Simulation summary

An O atom (neighbours Ga at 1.84 Å (which has 3 O), Ga at 1.88 Å (4 O), Zn at 2.06 Å (4 O); 2.85 Å from the defect) at an O vacancy (charge +1; the missing O was bonded to 1 Ga and 2 Zn; nearest metals Ga at 1.8 Å, Zn at 2.0 Å, Zn at 2.2 Å, Zn at 3.0 Å and Ga at 3.6 Å) in a-InGaZnO₄ (low density, 5.24 g/cc) was studied in r2SCAN (remark: a learned potential made the glass; this form is never the stable one in HSE06), where its s-projected atomic spin population (PAW sphere) equals 0.006 electrons and its n_p↑ − n_p↓ within the atomic PAW sphere equals 0.031 electrons.
the aqueous hydrolysis of the silicon model compound Si(SiH₃)(OH)F-SiH₃ at the Si-Si bond (3 further explicit waters, in pure water, associative path) was studied in r2SCAN-D4/SMD//B3LYP-D4 (remark: this method missed its lab check), where its Gibbs free energy barrier at 25 °C (largest rise from the reactants or any preceding minimum) equals 72.8 kJ/mol and its log₁₀(k_TST/s⁻¹) per bond (pure H₂O, 25 °C) equals 0.0.
the Cl⁻ + WOCl₃(C₂H₄)⁺ ion-pair channel of gas-phase WOCl₄(C₂H₄) under electron impact was studied in r2SCAN-D4//ωB97X-D3(BJ) (remark: not checked against measurements), where its 0 K thermochemical limit for the reaction equals 7.05 eV.
Within LDA, 3R-stacked bilayer MoSe₂ (AbA BcB) (under a vertical pressure of 8 GPa, sites lettered from the bottom, anions in capitals) (remark: not checked against measurements) is found to have a valence-band maximum (VBM) vs. vacuum above the slab of -4.810 eV and an E_C − E_vac,top of -4.262 eV.
A surface Ti atom (bonded to 5 N, and to C of the adsorbate; 0.1 Å below the adsorbate-free surface's top heavy atom) beside intact adsorbed GaMe3 on bare, unpassivated (100) TiN (coverage 0.86 per nm²) was studied in r2SCAN on r2SCAN+rVV10 geometries, where its Q_Bader of Ti (ground state) equals 1.82 e and its Bader charge on Ti in the core-hole state, including the charge of the hole equals 1.44 e.
Within DD-PBE0 on HSE06 geometries, a vacancy–F defect pair (V(O)–F(O)) in monoclinic hafnium(IV) oxide (charge 0, spin 1/2, on the O site with 4 Hf at a mean 2.20 Å and the O site with 3 Hf at a mean 2.08 Å, about C1 symmetry, nucleus: Hf with 7 O at 2.04 to 2.26 Å, 5.75 Å from the atom with the most spin) is found to have a spin-up minus spin-down electron count in the atom's Voronoi cell of 0.008 electrons.
aqueous-phase scission of the silicon–tin bond in SiH₃-SnH₃ (a molecular model for SiGeSn) by the OH⁻ ion (3 further explicit waters, etchant at 1 mol/L, associative path) was studied in ωB97M-V/SMD//B3LYP-D4 (remark: this method missed its lab check), where its ΔE_el(separated reactants → reactant complex) equals -22.2 kJ/mol, its electronic energy of the first transition state (Si-O bond formation) relative to the separated reactants equals -13.7 kJ/mol, its E_el(INT1, adduct) − E_el(separated reactants) equals -31.3 kJ/mol, its electronic energy of the silicon–tin bond cleavage transition state (TS2) referenced to the infinitely separated reactants equals -26.4 kJ/mol, its electronic energy of the second intermediate (bond cleaved, new group on the central atom) relative to the separated reactants equals -93.7 kJ/mol and its relative electronic energy of TS3 (H transfer, separated reactants set to zero) equals -40.1 kJ/mol.
Within r2SCAN+rVV10//rev-vdW-DF2, CN on Al-terminated theta-CuAl₂(001) (1.46 nm² cell) (remark: not checked against measurements; the surface itself rearranges; at best metastable in rev-vdW-DF2; lies above a mixture of thinner and denser layers in rev-vdW-DF2; may be far too high, as forms that rebuild the surface were set aside) is found to have a coverage-dependent average formation energy per adsorbate, θ = 11.6 nm⁻², relative to CH₄, NH₃ and H₂ in the gas phase of 2.94 eV.
an unsupported 4-cation-layer (011) slab cleaved from ferroelectric o-ZrO₂ (Pca21) (polar axis c, bare, faces named by its polarization as cut) was studied in one-shot HSE06 on r2SCAN+rVV10 orbitals and geometries (remark: not checked against measurements; the film left that phase as it relaxed, and what it became depends on the search), where its surface excess energy per unit area relative to the parent crystal, averaged over both sides equals 1.071 J/m^2 and its energy with respect to the bulk monoclinic (P21/c) phase equals 694.5 meV per cation.
a regular O atom near the interface of amorphous HfO2 on amorphous InGaZn4O7 (2.7 Å into the amorphous InGaZn4O7 from interface 1, total charge +1, reaction: O-H → H on another O, sought towards the channel's middle) was studied in HISS + transition-state theory with a kT/h prefactor (remark: one path at one site in one model; not checked against measurements), where its log10 of the ZPE-corrected forward rate constant in s⁻¹ at 125 °C equals 8.7, its log10 of the ZPE-corrected forward rate constant in s⁻¹ at 400 °C equals 10.6, its log10(k_rev/s⁻¹) with zero-point energy correction at 125 °C equals 9.3 and its log10(k_rev/s⁻¹) with zero-point energy correction at 400 °C equals 11.0.
Within rev-vdW-DF2, Ru(C2H5)F4 adsorbed on Ru(0001) is found to have a minimum Ru(ads)-Ru(surf) bond distance of 2.53 angstrom, a smallest bond length between C of the adsorbate and Ru of the surface of 2.35 angstrom, a smallest bond length between H of the adsorbate and Ru of the surface of 1.79 angstrom, a smallest bond length between F of the adsorbate and Ru of the surface of 2.02 angstrom, an intra-adsorbate Ru–C bond length of 2.04 angstrom and an intra-adsorbate C–H bond length of 1.23 angstrom.
The reaction SiH4(g) → SiH3* + H* (dissociative adsorption; SiH3 goes to the Ge rest atom and H to the Ge adatom) at an adatom and the nearest rest atom (bare Ge and bare Ge) on clean (111) surface of germanium in its 2×2 adatom reconstruction (1.66 nm² cell) was studied in r2SCAN+rVV10 (remark: this method missed its lab check on barriers), where its energy barrier measured from the adsorbed state equals 0.79 eV, its energy of the transition state above the separated reactants equals 0.54 eV, its reverse barrier equals 1.44 eV and its overall barrier height, largest energy difference between any state and a later, higher one equals 0.79 eV.